Q: What does DFT-r2SCAN give for monoclinic Bi4Rh7S4 in No. 12?
A: The S 3p PDOS per atom integrated over occupied states is 4.4 and the occupied S 3p band centre relative to E_F is -4.80 eV.

Task: estimate the DFT-r2SCAN result for beta-LaB5O9.
Answer: La 5d PDOS per atom integrated over occupied states 1.0, occupied La 5d band centre relative to the VBM -2.69 eV, La 4f PDOS per atom integrated over occupied states 0.2, occupied La 4f band centre relative to the VBM -1.76 eV, B 2p PDOS per atom integrated over occupied states 1.1 and occupied B 2p band centre relative to the VBM -5.15 eV

Q: What does r2SCAN+rVV10 give for monoclinic NdK3As2S8 in No. 15?
A: The K 3p PDOS per atom integrated over occupied states is 6.0, the occupied K 3p band centre relative to the VBM is -12.82 eV, the Nd 5d PDOS per atom integrated over occupied states is 1.8, the As 4s PDOS per atom integrated over occupied states is 1.4, the occupied As 4s band centre relative to the VBM is -12.85 eV and the As 4p PDOS per atom integrated over occupied states is 2.7.

Task: estimate the DFT-r2SCAN result for orthorhombic Ga2NiCo in No. 63.
Answer: Co 3d PDOS per atom integrated over occupied states 8.0, occupied Co 3d band centre relative to E_F -2.16 eV, Ni 3d PDOS per atom integrated over occupied states 8.9, occupied Ni 3d band centre relative to E_F -2.44 eV, Ga 4s PDOS per atom integrated over occupied states 1.1 and occupied Ga 4s band centre relative to E_F -7.95 eV

Task: estimate the DFT-r2SCAN result for orthorhombic Ag5S in No. 65.
Answer: Ag 4d PDOS per atom integrated over occupied states 9.9, occupied Ag 4d band centre relative to E_F -4.62 eV, S 3p PDOS per atom integrated over occupied states 4.9 and occupied S 3p band centre relative to E_F -3.63 eV

Task: estimate the DFT-r2SCAN result for monoclinic Pd7Gd3P4 in No. 12.
Answer: P 3p PDOS per atom integrated over occupied states 3.7 and occupied P 3p band centre relative to E_F -4.06 eV

Task: estimate the DFT-r2SCAN result for cubic InAgPtMg in No. 216.
Answer: In 5p PDOS per atom integrated over occupied states 2.8 and occupied In 5p band centre relative to E_F -3.56 eV

Q: What does DFT-r2SCAN give for Ce3Pb4Sn3 in Cmmm?
A: The Pb 6p PDOS per atom integrated over occupied states is 2.3, the occupied Pb 6p band centre relative to E_F is -2.34 eV, the Sn 5s PDOS per atom integrated over occupied states is 1.5, the occupied Sn 5s band centre relative to E_F is -7.00 eV, the Sn 5p PDOS per atom integrated over occupied states is 2.5 and the occupied Sn 5p band centre relative to E_F is -2.16 eV.

Task: estimate the DFT-r2SCAN result for monoclinic GaZn3Sr2 in No. 8.
Answer: Zn 3d PDOS per atom integrated over occupied states 10, occupied Zn 3d band centre relative to E_F -7.26 eV, Ga 4s PDOS per atom integrated over occupied states 1.7, occupied Ga 4s band centre relative to E_F -5.95 eV, Ga 4p PDOS per atom integrated over occupied states 3.6 and occupied Ga 4p band centre relative to E_F -1.70 eV

Task: estimate the r2SCAN+rVV10 result for orthorhombic IrBa3 in No. 65.
Answer: Ba 5p PDOS per atom integrated over occupied states 6.0, occupied Ba 5p band centre relative to E_F -13.98 eV, Ir 5d PDOS per atom integrated over occupied states 8.9 and occupied Ir 5d band centre relative to E_F -1.75 eV

Q: What does r2SCAN+rVV10 give for triclinic C20H36N4O10 in No. 2?
A: The N 2p PDOS per atom integrated over occupied states is 3.7 and the occupied N 2p band centre relative to the VBM is -5.85 eV.

Q: What does r2SCAN+rVV10 give for monoclinic InTl2NaCl6 in No. 14?
A: The Tl 6s PDOS per atom integrated over occupied states is 2.0, the occupied Tl 6s band centre relative to the VBM is -2.66 eV, the Tl 6p PDOS per atom integrated over occupied states is 0.7, the In 5s PDOS per atom integrated over occupied states is 0.8, the occupied In 5s band centre relative to the VBM is -6.47 eV and the In 5p PDOS per atom integrated over occupied states is 1.4.

Q: What does DFT-r2SCAN give for La2PdPt4As3 in P-4m2?
A: The La 5d PDOS per atom integrated over occupied states is 2.1, the occupied La 5d band centre relative to E_F is -2.96 eV, the La 4f PDOS per atom integrated over occupied states is 0.2, the occupied La 4f band centre relative to E_F is -2.08 eV, the Pd 4d PDOS per atom integrated over occupied states is 9.3 and the occupied Pd 4d band centre relative to E_F is -2.67 eV.

Q: What does r2SCAN+rVV10 give for triclinic C9H10AgClN6O4 in No. 2?
A: The Ag 4d PDOS per atom integrated over occupied states is 9.8, the occupied Ag 4d band centre relative to the VBM is -2.01 eV, the C 2p PDOS per atom integrated over occupied states is 2.5, the occupied C 2p band centre relative to the VBM is -5.74 eV, the O 2p PDOS per atom integrated over occupied states is 4.7 and the occupied O 2p band centre relative to the VBM is -3.90 eV.

Q: What does DFT-r2SCAN give for Ti4Zn2CN in P-3m1?
A: The N 2p PDOS per atom integrated over occupied states is 4.2 and the occupied N 2p band centre relative to E_F is -5.51 eV.

Q: What does DFT-r2SCAN give for tetragonal HgPa3 in No. 123?
A: The Pa 6d PDOS per atom integrated over occupied states is 3.0, the occupied Pa 6d band centre relative to E_F is -1.91 eV, the Pa 5f PDOS per atom integrated over occupied states is 1.7, the occupied Pa 5f band centre relative to E_F is -0.86 eV, the Hg 5d PDOS per atom integrated over occupied states is 9.7 and the occupied Hg 5d band centre relative to E_F is -7.99 eV.